First-principles data

With HSE06 on r²SCAN geometries, we obtain for an O atom (bonded to 2 Ga and 1 Zn at 1.83 to 1.95 Å) (the 3rd highest in coupling of 4 such) in non-crystalline Ga-Zn oxide of metal composition Ga:Zn = 2:1 (defect-free, quenched sample 6) (remark: such values missed their lab check; a learned potential made the glass) a quadrupole coupling C_Q of ¹⁷O of 5.45 MHz. Calculations on a C atom (in CH3; bonded to 3 H, and to Si of the surface; one of 2 alike) of reacted InMe3 (split into CH3In (on Si) and 2 × CH3 (on Si)) on bare Si(111), with adatoms and rest atoms (2×2) (coverage 0.65 per nm²) with HSE06 ΔSCF on r²SCAN+rVV10 geometries (remark: its lab check passed, but had no case like this; the real surface's full reconstruction is left out; other products may be lower) yield a core-level C 1s binding energy (from the vacuum level of the adsorbate-free surface, calibrated to one measured line) of 288.63 eV. Calculations on layered hexagonal AlN co-doped with 8.33 cat% Zn and 8.33 cat% Hf, held flat (clamped to the wurtzite phase's (0001) plane at +1% biaxial strain, one quasi-random Al40Zn4Hf4N48 cell) with DFT-PBEsol (remark: not checked against measurements) yield a lattice constant a of 3.201 Å and a lattice constant c of 4.465 Å. Calculations on an O atom (bonded to 4 In; 3.60 Å from the defect) at interstitial H (charge +1; as a hydroxyl; nearest metals In at 2.6 Å, In at 2.8 Å, In at 2.8 Å, Ga at 3.3 Å and In at 3.6 Å) in amorphous In-Ga oxide (In:Ga = 2:1) with LAK on r²SCAN geometries (remark: such values missed their lab check; a learned potential made the glass) yield a quadrupole coupling C_Q of ¹⁷O of 2.56 MHz. With HSE06 ΔSCF on r²SCAN+rVV10 geometries, we obtain for a surface O atom (bonded to H and 2 La; 0.2 Å above the adsorbate-free surface's top heavy atom) beside reacted XeF2 (split into Xe (with no bond to the surface) and 2 × F (on La)) on (0001)-oriented hexagonal La$_2$O$_3$ with a hydroxylated surface carrying 10.0 OH sites per nm² (coverage 0.83 per nm²) (remark: its lab check passed, but had no case like this; one of several forms of this termination; the surface is metastable, as it has a lower form; other products may be lower; a little less sure, as it converged slowly) a core-level O 1s binding energy (from the vacuum level of the adsorbate-free surface, calibrated to one measured line) of 534.04 eV. With PBEsol on r²SCAN+rVV10 geometries, we obtain for a shorted metal-ferroelectric-metal structure of Pca2_1 Hf$_{0.5}$Zr$_{0.5}$O$_2$(111) with Ru(0001) as top and bottom electrodes (6 cation planes thick, ordered alloy, hcp Ru strained to fit the film, abrupt single-domain model, polarization counted from cubic fluorite, polarized from bottom to top, with one added O atom just under cation plane 3 from the bottom (by its place in the cubic fluorite), one per 45 Å², neutral cell) (remark: not checked against measurements; the defect may be spread over several sites; includes a change in the film far from the defect; includes a slide or shear of the stack; includes the electrode's rearranging) a formation energy of the added O (relative to O2 at 0 K, uncorrected) of -1.80 eV. With harmonic transition-state theory on optB88-vdW//rev-vdW-DF2, we obtain for N$_2$H$_4$* → NH$_2$NH* + H* on Pt(111) (remark: the same calculation in rev-vdW-DF2 missed its lab check on barriers) a log10 of the forward rate constant in s⁻¹ (200 °C) of 4.3, a log10 of the forward rate constant in s⁻¹ (300 °C) of 5.6, a log10 of the forward rate constant in s⁻¹ (400 °C) of 6.5, a log10 of the backward rate constant in s⁻¹ (300 °C, per site at unit coverages) of 6.7 and a log10 of the reaction probability per collision from the gas (300 °C) of 0.0. With harmonic transition-state theory on optB88-vdW//rev-vdW-DF2, we obtain for the elementary step RhCl3* → RhCl2* + Cl* on CO-covered Rh(111) with 9.9 preadsorbed CO per nm² (1.01 nm² surface supercell) (remark: the same calculation in rev-vdW-DF2 missed its lab check on clean surfaces' barriers; may be too fast, as any rise to the separated fragments isn't counted) a log10 of the forward rate constant in s⁻¹ (200 °C) of 9.5, a log10 of the forward rate constant in s⁻¹ (300 °C) of 10.2, a log10 of the forward rate constant in s⁻¹ (400 °C) of 10.7 and a log10 of the reaction probability per collision from the gas (300 °C, if the layer doesn't block it) of 0.0. With ωB97M-V//ωB97X-D3(BJ), we obtain for gaseous Hf(NHMe)(NMe2)3 (name: tris(dimethylamido)(methylamido)hafnium) (remark: not checked against measurements) a vertical ionization energy of 7.53 eV and an adiabatic ionization energy of 6.96 eV. Calculations on a N-site vacancy next to a substitutional Be impurity at the Al site in aluminium nitride (charge -1, spin 1/2, about Cs symmetry, nucleus: Al with 4 N at 1.86 to 1.91 Å, 5.86 Å from the atom with the most spin, mean of 2 alike) with r²SCAN on HSE06 geometries yield a net spin on the atom (in its Voronoi cell) of 0.009 electrons. With rev-vdW-DF2, we obtain for O$_3$(ads) → O$_2$(ads) + O(ads) on Ir(111) at a PF$_3$ precoverage of 2.9 nm⁻² (1.03 nm² cell) (remark: not checked against measurements; a stray imaginary mode, so a lower structure may lie near; an adsorbed state may be short-lived; it may split as it lands) a reaction energy (each species adsorbed separately) of -2.10 eV. Calculations on a H interstitial next to an O-site vacancy in theta-aluminum(III) oxide in C2/m, No. 12 (charge 0, spin 1/2, on the O site with 3 Al at a mean 1.79 Å, about Cs symmetry, nucleus: O with 4 Al at 1.80 to 2.01 Å, 3.43 Å from the atom with the most spin, mean of 2 alike) with PBEsol on HSE06 geometries (remark: this charge is never the stable one) yield an isotropic ¹⁷O hyperfine coupling a of -13.0 MHz, an axial ¹⁷O hyperfine coupling b (A∥ = a + 2b) of -2.11 MHz, a quadrupole coupling eQVzz/h of ¹⁷O of -1.06 MHz and a net spin on the atom (in its Voronoi cell) of 0.014 electrons. Calculations on a Pt interstitial in ordered In$_{0.25}$Al$_{0.75}$P in P-43m, No. 215 (an ordered alloy) with DD-RSH-CAM yield a distance from the Pt atom to its nearest neighbour, P (charge +2) of 2.15 Å, a distance from the Pt atom to its nearest neighbour, P (charge +1) of 2.22 Å and a distance from the Pt atom to its nearest neighbour, P (charge 0) of 2.30 Å. With DFT-r2SCAN, we obtain for F migration along the Σ5 (310)[001] symmetric tilt grain boundary in fcc Cu (remark: this method missed its lab check) a segregation energy from its most stable site in bulk Cu (negative if bound) of -1.10 eV. Calculations on Rh on Al's site in Ga7AlAs8 in F-43m (an ordered alloy, with the pure elements as reservoirs) with DFT-HSE06 (remark: a lower state may be missing; a hybrid suits this metal reservoir poorly; not checked against measurements) yield a formation energy with Fermi level in mid gap of 2.17 eV, a most stable charge with Fermi level in mid gap of 0.00 e, a formation energy with Fermi level at valence band top (charge +1) of 1.67 eV and a formation energy with Fermi level at valence band top (charge 0) of 2.17 eV. With PBE0-D3(BJ)//ωB97X-D3(BJ), we obtain for the vapor-phase abstraction reaction of B(CH$_3$)$_3$ with chlorine atoms producing B(CH$_2$)(CH$_3$)$_2$ and HCl a reaction enthalpy at 298 K of -33.3 kJ/mol. Calculations on the band of the O-H stretch of OH bonded to Si (2 modes per cell) at the reacting site before the step O-H* + O-Ru(C5H5)* → (O)2Ru* + CpH (earlier: RuCp2 binds at O-H and loses Cp as CpH) on amorphous SiO$_2$ surface with 4.1 OH groups per nm² (1.5 nm² cell) with r²SCAN+rVV10 (remark: not checked against measurements; one small patch, and a learned potential made the glass) yield an infrared intensity (per cell, field normal to the surface) of 43 km/mol. Calculations on tetragonal (P42/nmc) ZrO$_2$ co-doped with 3.12 at.% Ge and 3.12 at.% Sn (cation basis) (stress-free, one quasi-random Zr30GeSnO64 cell) with DFT (LDA) (remark: not checked against measurements) yield a shortest edge of the pseudocubic cell of 5.028 Å, a middle edge of the pseudocubic cell of 5.036 Å and a longest edge of the pseudocubic cell of 5.107 Å. Calculations on the gas-phase dissociative ionization e⁻ + Pt(CO)2(NCMe) → Pt(CO)2⁺ + MeCN + 2 e⁻ (NCMe: acetonitrile) with B2GP-PLYP-D3(BJ)//ωB97X-D3(BJ) (remark: not checked against measurements) yield a thermochemical threshold energy at 0 K of 9.62 eV. Calculations on hydrogen interstitial (H_i) in amorphous SnO$_2$ (mean over samples) with HSE06 (relaxed in HSE06) (remark: a learned potential made the glass; not checked against measurements; the RPA puts such levels lower in energy; some of its traps are shallow in r2SCAN, and may ionise in a larger cell) yield a transition level below conduction band (+1/-1, between each charge's most stable site) of -0.60 eV. With r²SCAN+rVV10, we obtain for SiHMe3 adsorbed on bare θ-TaN(0001), ending in Ta (coverage 1.12 per nm², intact) (remark: the surface is metastable, as it has a lower form; at best metastable, as a reacted form is lower in r2SCAN+rVV10) a shortest bond from adsorbate H to surface Ta of 2.05 Å, a largest change in Si-H bond length on adsorption of 0.151 Å and a largest change in C-H bond length on adsorption of 0.016 Å. With HSE06-D3(BJ) on r²SCAN+rVV10 geometries, we obtain for one Br atom on free-standing monolayer h-BN with a single B vacancy whose 3 rim atoms are replaced by O (at the transition state for passing through) (remark: bonds of the sheet break open) a net spin moment of 1 μB and a calculated gap between the filled and empty levels at Γ (in a periodic sheet of 71 atoms) of 2.77 eV. With DFT-r2SCAN, we obtain for an excess La atom dissolved in porous OSG (SiCOH) at two methyl groups per three Si (charge +1, Fermi level at mid-gap, mean over cells' lowest sites) (remark: not checked against measurements; the glass is a bond-switching model) a solution energy (against bulk La) of -0.75 eV and a solution energy (against a free La atom) of -4.68 eV. With B3LYP-D4/C-PCM, we obtain for the first transition state in the aqueous oxidation of the Si-H bond of Si(OH)-H on an edge of a ten-atom cage cut from silicon and capped with H, as on a (100) face (a cluster model of silicon) by H2O2 with NH3 (3 further explicit waters, etchant at 1 mol/L, its parts already together, multistep oxidation; at this point: Si-O forms and H transfer) a Si-H distance (bond to the leaving group) of 1.470 Å, a magnitude of the imaginary frequency of 798 cm-1, a Si-O distance (forming bond) of 2.448 Å and an angle between the forming bond and the bond to the leaving group of 73 degrees.